DFT results

Crystal & Case & Functional & Remark & ΔE‡ relative to the separated reactants [eV] \\
\hline
W (110), bare & reaction [C4H7O]* + MoOCl4 → Cl* + [C4H7O]MoOCl3* at a full inhibitor layer of butanal (bound by butanal → C4H7O* + ½ H2; 4.0 per nm²), simulation cell cross-section 1.48 nm² & rev-vdW-DF2//r²SCAN+rVV10 & not checked against measurements; the top may be a constrained point on the way into the layer & -0.78 \\